TiCl3 (Fddd) was studied in r2SCAN+U+rVV10, where its ρ_calc equals 2.65 g/cm^3 and its energy relative to the most stable decomposition products equals -106 meV atom⁻¹. Experiment gives TiCl3 (phase not stated) a density of 2.68 g/cm³ (approximate).
Ca2TiO4 (Fd-3m, no. 227) was studied in HSE06, where its E_f equals -3.1 eV per atom.
Within r2SCAN+rVV10, Li5Tl3Br12 (P-1, no. 2) is found to have a net spin moment of 0.0 μ_B/atom.
SbAsO4 (P21/m, no. 11) was studied in HSE06, where its calculated minimum direct energy gap equals 5.03 eV, its ρ_calc equals 4.43 g/cm^3 and its energy relative to the most stable decomposition products equals -2 meV atom⁻¹.
Within PBE, Li2Ce2Si3 (Cmcm, no. 63) is found to have a largest atom-resolved magnetic moment of 0.57 Bohr magnetons, a magnetic polarization J of 0.10 T, an absolute value of the spin polarization at EF of 67 % and an energy change from FM to the most stable non-FM ordering of 6 meV per magnetic atom.
VClF3 (Aea2, no. 41) (bands: r2scan) was studied in constrained RPA (on r2SCAN's bands without spin), where its U_cRPA (frontier d bands) equals 4.6 eV, its Hund's exchange JH of the frontier d bands from constrained RPA equals 0.45 eV, its U_cRPA/W for the frontier d states equals 3.14 and its ion-to-ion electron-transfer cost over the orbitals' spread due to hopping equals 4.50.
FeVO3 (Pna21, no. 33) was studied in r2SCAN, where its calculated bandgap energy equals 0.3 eV.
Within r2SCAN, CaCu2Ga (Pmma) is found to have a V/N of 18 Å^3/atom.